DFT results

PBEsol run on Pb diffusion along the Σ11 (113)[1-10] symmetric tilt grain boundary in fcc Rh (remark: the same calculation in r2SCAN missed its lab check) finished: energy of the substitutional Pb above the most stable state of Pb there = 0.00 eV, energy of the pair of substitutional Pb and a vacancy on Rh sites above the most stable state of Pb there = 0.76 eV